Computed values

1. thermal ALD of Ru on Ru(0001) from Ru(tmm)(CO)3, then N2O, doses: 10 Pa for 2 s then 100 Pa for 10 s, with 5 s purges, tmm: trimethylenemethane: a mean-field microkinetic model on rev-vdW-DF2 (worse than guessing on published processes) (remark: this model missed its lab check; the model has no sink for the precursor's carbon, so any that stays limits growth; rests on which adsorbates are assumed to crowd each other; the precursor may go on decomposing, so the real window may end far lower; the film may be impure) lowest temperature of the ALD window (scanned from 50 to 400 °C) 300 °C